Computed values

1. thermal ALD of Rh on Rh(100) from RhCp(CO)2, then O3, then H2, doses: 10 Pa for 2 s then 100 Pa for 10 s then 100 Pa for 10 s, with 5 s purges: a mean-field microkinetic model on optB88-vdW//rev-vdW-DF2 (worse than guessing on published processes) (remark: this model missed its lab check; the precursor already loosens a ligand as it lands; the model has no sink for the precursor's carbon, so any that stays limits growth; saturation is unsure, as dense layers rebuild the surface; self-limited growth) net areal density of Rh atoms added per cycle at 200 °C 5.4 atoms/nm², net areal density of Rh atoms added per cycle at 300 °C 4.2 atoms/nm², net areal density of Rh atoms added per cycle at 400 °C 3.5 atoms/nm²